Calculated properties

Q: What does SevenNet-l3i5 (machine-learned potential) give for the (001) surface of B19 MoRh (Pmma) (9.6 Å film)?
A: The surface energy γ is 1.88 J/m^2.

Q: What does MS-B86bl give for a (10-10)-oriented surface of hexagonal WCr2 (P63/mmc, no. 194) (12.4-Å-thick slab) (remark: doubtful: it includes the strain energy of another functional's geometry)?
A: The surface energy γ is 3.34 J/m^2.

Task: estimate the r2SCAN result for the (100) surface of CaB2C2 (I4/mcm) (5.3 Å film).
Answer: surface energy γ 2.43 J/m^2

Q: What does r2SCAN+D3(BJ)-ATM give for a (1 1 0)-oriented surface of monoclinic AgP3O8 (C2/m, no. 12) (4.1-Å-thick slab)?
A: The surface energy γ is 0.45 J/m^2.

Task: estimate the PET-OMat-S (machine-learned potential) result for a (1 0 0)-oriented surface of tetragonal BaMg2AuSi (I4mm, no. 107) (6.8-Å-thick slab).
Answer: surface energy γ 0.76 J/m^2

Q: What does r2SCAN give for a (1 1 0)-oriented surface of tetragonal RhPt5 (P4/mmm, no. 123) (5.8-Å-thick slab)?
A: The surface energy γ is 2.15 J/m^2.

Task: estimate the MACE-MPA-0 (machine-learned potential) result for the (101) surface of Hf4MoGe3 (I4/mcm) (9.3 Å film).
Answer: surface energy γ 1.77 J/m^2

Q: What does PBEsol give for a (1 0 0)-oriented surface of tetragonal Li2CdSiS4 (I-4, no. 82) (5.6-Å-thick slab)?
A: The surface energy γ is 0.47 J/m^2.

Task: estimate the BLYP result for a (11-20)-oriented surface of rhombohedral Sc4IrCoNi2 (R-3m, no. 166) (8.9-Å-thick slab) (remark: doubtful: it includes the strain energy of another functional's geometry).
Answer: surface energy γ 1.23 J/m^2

Task: estimate the HSE06 result for a (11-20)-oriented surface of rhombohedral Mo2Ru4CuAl (R-3m, no. 166) (6.4-Å-thick slab) (remark: doubtful: it includes the strain energy of another functional's geometry).
Answer: surface energy γ 2.94 J/m^2

Task: estimate the r2SCAN result for a (0 0 1)-oriented surface of cubic NiBiSe (P213, no. 198) (12.3-Å-thick slab).
Answer: surface energy γ 0.50 J/m^2

Task: estimate the r2SCAN+SOC result for a (0 1 0)-oriented surface of orthorhombic ScZr5Rh6 (Cmmm, no. 65) (20.7-Å-thick slab) (remark: doubtful: it includes the strain energy of another functional's geometry).
Answer: surface energy γ 1.52 J/m^2

Q: What does HSE06 give for a (0 1 0)-oriented surface of monoclinic La3Co2Ge4 (C2/m, no. 12) (6.2-Å-thick slab) (remark: doubtful: it includes the strain energy of another functional's geometry)?
A: The surface energy γ is 1.35 J/m^2.

Q: What does optB88-vdW give for a (0 0 1)-oriented surface of orthorhombic RbTlAu2I4 (I222, no. 23) (8.7-Å-thick slab) (remark: doubtful: it includes the strain energy of another functional's geometry)?
A: The surface energy γ is 0.23 J/m^2.

Q: What does vdW-DF3-opt1 give for a (0 1 0)-oriented surface of orthorhombic HfZr2Rh2NiAl3 (Amm2, no. 38) (6.1-Å-thick slab) (remark: doubtful: it includes the strain energy of another functional's geometry)?
A: The surface energy γ is 2.22 J/m^2.

Task: estimate the MACE-MPA-0 (machine-learned potential) result for a (10-11)-oriented surface of rhombohedral Ta2Nb5Co6 (R-3m, no. 166) (8.4-Å-thick slab).
Answer: surface energy γ 2.53 J/m^2

Q: What does r2SCAN+D4 give for a (0 1 0)-oriented surface of monoclinic MgCdSSe (Cm, no. 8) (10.4-Å-thick slab)?
A: The surface energy γ is 0.54 J/m^2.

Task: estimate the HSE06 result for a (0 0 1)-oriented surface of orthorhombic Ca2Ni (Cmcm, no. 63) (6.0-Å-thick slab) (remark: doubtful: it includes the strain energy of another functional's geometry).
Answer: surface energy γ 0.55 J/m^2

Task: estimate the SOGGA result for a (0 0 1)-oriented surface of monoclinic Ta3Nb8 (C2/m, no. 12) (18.6-Å-thick slab) (remark: doubtful: it includes the strain energy of another functional's geometry).
Answer: surface energy γ 2.88 J/m^2

Q: What does r2SCAN give for a (0 0 1)-oriented surface of monoclinic Ba4PbAt4 (C2/m, no. 12) (10.6-Å-thick slab)?
A: The surface energy γ is 0.10 J/m^2.

Q: What does r2SCAN give for a (11-20)-oriented surface of rhombohedral Au3In3Sb (R-3, no. 148) (8.3-Å-thick slab)?
A: The surface energy γ is 0.31 J/m^2.

Q: What does LDA give for a (0 0 1)-oriented surface of monoclinic Rh4Co (C2/m, no. 12) (5.6-Å-thick slab) (remark: doubtful: it includes the strain energy of another functional's geometry)?
A: The surface energy γ is 3.12 J/m^2.

Q: What does MACE-MPA-0 (machine-learned potential) give for a (0 0 1)-oriented surface of cubic LiO2 (Pa-3, no. 205) (7.2-Å-thick slab)?
A: The surface energy γ is 0.25 J/m^2.

Task: estimate the PBEsol result for a (11-20)-oriented surface of rhombohedral Sn2Ge3SeTe4 (R3m, no. 160) (8.5-Å-thick slab).
Answer: surface energy γ 0.33 J/m^2